First-principles data

| formula | case | method | result |
|---|---|---|---|
| MgP2ZrS6 | sheet, on the lattice of MgP2TiS6 | PBE | average distance from each atom to its closest neighbor 2.190 angstrom; thickness d from the bottommost to the topmost atom 3.230 angstrom; ⟨dNN⟩ (Zr site, 6-fold coordination) 2.617 angstrom |
| stannous bromide | atomically thin sheet | PBEsol | average distance from each atom to its closest neighbor 2.980 angstrom; thickness d from the bottommost to the topmost atom 3.329 angstrom; lattice constant a 4.280 angstrom; ⟨dNN⟩ (Sn site, 6-fold coordination) 2.980 angstrom |